First-principles data

1. HfTiO4 [P4/nbm]: PBEsol ρ 7.859 g/cm3, average nearest-neighbor distance ⟨dNN⟩ 1.916 Å, lattice constant a 5.028 Å, lattice parameter c 4.854 Å, average distance d_avg from Ti to the 8 nearest atoms 2.181 Å; vs observed: HfTiO4 (Pbcn): density 7.21 g/cm³
2. I3ClF12 [Cm]: rev-vdW-DF2 ρ 3.993 g/cm3, average nearest-neighbor distance ⟨dNN⟩ 1.939 Å, lattice constant a 15.13 Å, unit-cell parameter b 5.329 Å, lattice parameter c 7.611 Å, interaxial angle β in the conventional cell 119.2 degrees